compound	method	remark	result
cubic LaS(100) on cubic ScPt$_{3}$(111)	r2SCAN+rVV10	-	ideal work of separation (W$_{sep}$) 2.38 J/m^2; minimum atom–atom distance between film and substrate 2.73 Å; contact potential V$_{c}$ -2.95 eV
tetragonal SnO$_{2}$(100) on rhombohedral Ba$_{3}$V$_{2}$O$_{8}$(01-12)	r2SCAN+rVV10	-	ideal work of separation (W$_{sep}$) 1.00 J/m^2; minimum atom–atom distance between film and substrate 2.01 Å; interfacial dipole shift 1.51 eV
Fm-3m PbTe(110) on F-43m InSb(110), fit 2	r2SCAN+rVV10	-	ideal work of separation (W$_{sep}$) 0.796 J/m^2; minimum atom–atom distance between film and substrate 2.91 Å; interfacial dipole shift -0.219 eV
hexagonal GaN(10-10) on rhombohedral AlF$_{3}$(01-12)	r2SCAN+rVV10	-	ideal work of separation (W$_{sep}$) 0.990 J/m^2; minimum atom–atom distance between film and substrate 1.89 Å; interfacial dipole shift -1.80 eV
P21/c MoO2(010) on C2/m Ga2O3(100)	r2SCAN+rVV10	this method failed a lab check: work of separation	ideal work of separation (W$_{sep}$) 0.314 J/m^2
trigonal SnSe$_{2}$(0001) on monoclinic PbTi$_{3}$O$_{7}$(001)	r2SCAN+rVV10	-	ideal work of separation (W$_{sep}$) 0.432 J/m^2; minimum atom–atom distance between film and substrate 2.88 Å; interfacial dipole shift -0.777 eV
tetragonal IrO$_{2}$(100) on monoclinic Ga$_{2}$O$_{3}$(100)	r2SCAN+rVV10	this method failed a lab check: work of separation	ideal work of separation (W$_{sep}$) 1.56 J/m^2
rhombohedral AlF$_{3}$(01-12) on rhombohedral GaF$_{3}$(01-12)	r2SCAN+rVV10	-	ideal work of separation (W$_{sep}$) 2.10 J/m^2; minimum atom–atom distance between film and substrate 1.80 Å; interfacial dipole shift 0.382 eV
tetragonal ZnF$_{2}$(101) on orthorhombic As$_{2}$SO$_{6}$(001)	r2SCAN+rVV10	-	ideal work of separation (W$_{sep}$) 0.487 J/m^2; minimum atom–atom distance between film and substrate 2.14 Å; interfacial dipole shift 0.847 eV
Pmc21 AlGaN2(110) [wurtzite (10-10)] on P42/mnm MnF2(100), fit 2	r2SCAN+rVV10	-	ideal work of separation (W$_{sep}$) 2.20 J/m^2; minimum atom–atom distance between film and substrate 1.73 Å; interfacial dipole shift -1.22 eV
cubic KCl(100) on cubic Sc$_{2}$O$_{3}$(100)	r2SCAN+rVV10	-	ideal work of separation (W$_{sep}$) 0.942 J/m^2; minimum atom–atom distance between film and substrate 2.47 Å; interfacial dipole shift 0.149 eV
I4/mmm Gd2BiO2(001) on Fm-3m NbN(100)	r2SCAN+rVV10	-	ideal work of separation (W$_{sep}$) 1.61 J/m^2; minimum atom–atom distance between film and substrate 2.44 Å; contact potential V$_{c}$ 0.783 eV
cubic RbCl(100) on tetragonal Ba$_{3}$SiO$_{5}$(001)	r2SCAN+rVV10	-	ideal work of separation (W$_{sep}$) 0.335 J/m^2; minimum atom–atom distance between film and substrate 2.84 Å; interfacial dipole shift 0.695 eV
Im-3m Cs(100) on Fd-3m HfMo2(100), fit 2	r2SCAN+rVV10	-	ideal work of separation (W$_{sep}$) 0.978 J/m^2; minimum atom–atom distance between film and substrate 3.70 Å; contact potential V$_{c}$ -1.69 eV
cubic ZnTe(100) on orthorhombic BaCeO$_{3}$(010), coincidence cell 2	r2SCAN+rVV10	-	ideal work of separation (W$_{sep}$) 0.965 J/m^2; minimum atom–atom distance between film and substrate 1.89 Å; interfacial dipole shift 2.50 eV
tetragonal BaTiO$_{3}$(100) on InSe(0001) (P6$_{3}$/mmc)	r2SCAN+rVV10	-	ideal work of separation (W$_{sep}$) 0.338 J/m^2; minimum atom–atom distance between film and substrate 2.98 Å; interfacial dipole shift 0.114 eV
R-3c Al2O3(01-12) on I41/a SrWO4(101)	r2SCAN+rVV10	-	ideal work of separation (W$_{sep}$) 1.05 J/m^2; minimum atom–atom distance between film and substrate 1.90 Å; interfacial dipole shift 2.67 eV
F-43m BeSe(110) on P63mc GaN(11-20)	r2SCAN+rVV10	-	ideal work of separation (W$_{sep}$) 0.849 J/m^2; minimum atom–atom distance between film and substrate 1.59 Å; interfacial dipole shift 1.05 eV
hexagonal WN(10-12) on cubic Cu(100)	r2SCAN+rVV10	-	ideal work of separation (W$_{sep}$) 4.11 J/m^2; minimum atom–atom distance between film and substrate 2.50 Å; contact potential V$_{c}$ -0.183 eV
Cr(110) on a C-terminated W$_{2}$C(110) substrate	r2SCAN+rVV10	-	separation work 3.73 J/m^2; min(W$_{sep}$, 2γ_metal) 3.73 J/m^2; interlayer distance at the interface 1.50 Å
cubic Ar(111) on monoclinic ZrO$_{2}$(110)	r2SCAN+rVV10	-	ideal work of separation (W$_{sep}$) 0.215 J/m^2; minimum atom–atom distance between film and substrate 3.04 Å; interfacial dipole shift -0.499 eV
F-43m GaAs(111)B on R-3m Th3N4(0001)	r2SCAN+rVV10	-	ideal work of separation (W$_{sep}$) 1.19 J/m^2; minimum atom–atom distance between film and substrate 1.85 Å; interfacial dipole shift 0.696 eV
cubic AgBr(100) on tetragonal Pb$_{2}$ZrTiO$_{6}$(110) [perovskite (100)]	r2SCAN+rVV10	-	ideal work of separation (W$_{sep}$) 0.920 J/m^2; minimum atom–atom distance between film and substrate 2.60 Å; interfacial dipole shift 1.11 eV
cubic AgBr(100) on orthorhombic Ta$_{3}$N$_{5}$(001)	r2SCAN+rVV10	-	ideal work of separation (W$_{sep}$) 1.06 J/m^2; minimum atom–atom distance between film and substrate 2.31 Å; interfacial dipole shift 1.27 eV